Calculated properties

Compound	Case	Functional	Number of vacant Sb sites left	Number of vacant Te sites left	Number of atoms left out of place (interstitial, shifted or on another element's site)	Number of atoms that took a like atom's site	Final distance of the struck atom from its site [Å]
Sb2Te3	Sb PKA, tetradymite structure, bonded to 6 Te, 140-atom cell at 0 K, at r2SCAN+rVV10's lattice, kicked along [-1 0.39 0.61 0.14], 19° from pointing at a bonded neighbour, on a line that passes 1.0 Å from the Te atom 2.8 Å ahead, one trajectory after a recoil of 20.6 eV	r2SCAN molecular dynamics	0.00	0.00	2	0.00	3.1